## product-side complex on the gas-phase ligand-exchange pathway from RhF$_6$ + Zn(C$_2$H$_5$)$_2$ to Rh(C$_2$H$_5$)F$_5$ + Zn(C$_2$H$_5$)F, quartet
ωB97X-D3(BJ) results
Rh-F internuclear distance for the bond broken in going from reactants to products: 4.78 angstrom
Mayer bond order for the rhodium–fluorine bond that undergoes cleavage in the reaction: 0.00
Zn-C internuclear distance for the bond broken in going from reactants to products: 4.83 angstrom
Mayer bond order for the zinc–carbon bond that undergoes cleavage in the reaction: 0.00
Rh–C distance (bond formed in the reaction): 2.06 angstrom
Mayer bond index of the Rh-C bond that the reaction creates: 0.89